crystal	case	method	remark	lower bound on the transition state's imaginary frequency [cm-1]
hydroxylated (101) face of α-cristobalite (SiO<sub>2</sub>) bearing 4.9 Q³ silanols per nm²	etch step (*O)3Si(CH3) + HCl(g) → (*O)2SiCl(CH3) + *OH (HCl breaking the Si-O back bond), supercell cross-section 1.63 nm²	r2SCAN+rVV10	so low a frequency is only rough	131